| Formula | Symmetry | Case | Functional | Remark | Computed band gap [eV] | experiment |
|---|---|---|---|---|---|---|
| Se₃TeZr₂ | P3m1 | - | r²SCAN+rVV10 | - | 0.0 | - |
| RbGaGe | P63/mmc | - | r²SCAN0 | - | 1.4 | - |
| barium oxide BaO₂ | Cmcm | - | B3LYP | - | 4.5 | - |
| Ti3CN2 | I4/mmm | - | vdW-DF-C09 | - | 0.0 | - |
| Ti-Co-Ir-Al compound Ti₄CoIrAl₄ | P-1 | - | HSE06 | - | 0.0 | - |
| MoNbSe₂Te₂ | P3m1 | - | HSE12s | - | 0.0 | - |
| Li2MoOF5 | Cm | - | revPBE0 | - | 4.2 | - |
| Zr-Ta-Ru compound ZrTa₂Ru₃ | P4/mmm | - | OFR2 | - | 0.0 | - |
| stannite Cu2ZnGeSe4 | I-42m | - | r²SCAN | doubtful: the gap is so narrow that the bands may be crossed or inverted | 0.1 | Cu2ZnGeSe4 (tetragonal): band gap = 1.63 eV |
| TiNb2Mo5 | I4/mmm | - | r²SCAN+SOC | - | 0.0 | - |
| Cd2HgSTe2 | Cm | - | r²SCAN | - | 0.5 | - |
| Al₃In₃P₂Sb₄ | P3m1 | under an applied pressure of 3 GPa | HSE06 | - | 0.3 | - |
| Al₂Se₄Te | I4/m | - | GW (G0W0 from HSE06) | - | 2.7 | - |
| vanadium molybdenum aluminum carbide V₃Mo₃Al₂C₄ | P3m1 | cell parameters taken from Ta₃Mo₃Al₂C₄ | HSE06 | - | 0.0 | - |
| Li2TlAsI6 | R-3 | - | GW (G0W0 from HSE06) | - | 3.1 | - |
| magnesium cadmium mercury telluride Mg₂Cd₂HgTe₅ | R3m | under an applied pressure of 1.5 GPa | HSE06 | - | 1.4 | - |
| Pt-Au compound Pt₅Au | P4/mmm | under an applied pressure of 5 GPa | LDA | - | 0.0 | - |
| Nb2WMo3 | Cmm2 | - | optB88-vdW | - | 0.0 | - |
| tungsten ruthenium germanide WRu₃Ge₄ | R3 | - | HSE06 | - | 0.0 | - |
| CsF₆NaSe | P312 | +2% equibiaxial strain in (0001), other strain components zero | PBEsol | - | 4.4 | - |
| copper silver oxide CuAgO | Cmcm | - | HSEsol | - | 1.9 | - |
| lanthanum zirconium bismuth oxide LaZrBiO₆ | P312 | cell parameters taken from LaZrSbO₆ | HSE06 | - | 3.7 | - |
| Ta4N3 | I4/mmm | - | r²SCAN+SOC | - | 0.0 | - |
| 10H-CSi | P3m1 | under an applied pressure of 4 GPa | OFR2 | - | 2.0 | CSi (4H, P63mc) at ambient pressure: band gap = 3.27 eV (indirect, exciton gap) |